[rev-vdW-DF2] orthorhombic MgSrBaSb2 [Cmc21]: calculated band gap = 0.61 eV
[PET-OMat-S (machine-learned potential)] ZnRhF6 [R-3] (remark: without LO-TO splitting): highest zone-center phonon = 578 cm⁻¹
[HSE06 hybrid DFT] monoclinic AlBa2Te4 [P21/m]: formation energy = -1.38 eV per atom
[revTPSS] tetragonal AlScBa [P4/nmm]: volume = 32.3 Å³ per atom